Simulation summary

Zr2GeC (space group R-3m) by LDA -> average volume per atom 15.7 Å³ per atom
HgBr2 (mercury bromide) (space group P3m1), using the CdBr2 cell parameters by DD-RSH-CAM -> computed E_g 3.51 eV [observed: unstrained HgBr2 (Cmc21): band gap = 3.6 eV]
AgSnGaF6 (space group P312), -3% biaxial strain in the (11-20) plane, other dimensions held by optB88-vdW -> computed minimum direct band gap 2.725 eV
ScGa6AlN8 (scandium gallium aluminum nitride) (space group P-42m) by PBEsol -> lowest q = 0 optical phonon frequency ν_opt (minus sign if imaginary) 136.1 cm-1, average ε_∞ 5.988, directionally averaged lattice thermal conductivity κ_L at 300 K 70.52 W/mK, phonon thermal conductivity perpendicular to the c-axis at 300 K 73.14 W/mK, κ_ph ∥ c at 300 K 65.29 W/mK, lattice thermal conductivity (κ_xx + κ_yy + κ_zz)/3 at 300 K with one isotope per element 74.85 W/mK
AuB (gold boride) (space group P4/nmm), using the IrB cell parameters by HSE06 (remark: doubtful) -> average electron speed at the Fermi level 7.676 10⁵ m/s
VIr2Zn (space group P4/mmm) by r²SCAN -> unit-cell parameter a 2.826 Å, lattice parameter c 6.851 Å, mass per unit volume 15.20 g/cc, ⟨d_NN⟩ 2.613 Å, shortest Ir–neighbor distance in the first coordination shell 2.594 Å, longest Ir–X distance (X = first-shell neighbor) 2.826 Å
K5H4F (space group R-3m), shear strain of +1.2% between the [0001] and [11-20] directions by SevenNet-0 (machine-learned potential) -> lowest q = 0 optical phonon frequency ν_opt (minus sign if imaginary) 46.56 cm-1
CuSi (copper silicide) (space group Immm) by LDA (remark: doubtful: it includes the strain energy of another functional's geometry) -> ΔE_f 0.02 eV/atom